At the r2SCAN level, a (110) slab of Fe₂Pd₈Sb (C2/m) (d_slab = 7.6 Å) shows a surface energy of 1.65 J/m².
At the HISS level, the (100) surface of In4PAs2Sb (I-42m) (15.4 Å film) (remark: doubtful: it includes the strain energy of another functional's geometry) shows a surface energy of 1.11 J/m².
According to HSE06, a (112̄0) slab of FrK₂H₃ (P3̄m1) (d_slab = 4.1 Å) has a surface energy of 0.18 J/m².
At the HSEsol level, the (001) surface of PbTe2 (Pa-3) (11.4 Å film) (remark: doubtful: it includes the strain energy of another functional's geometry) shows a surface energy of 0.19 J/m².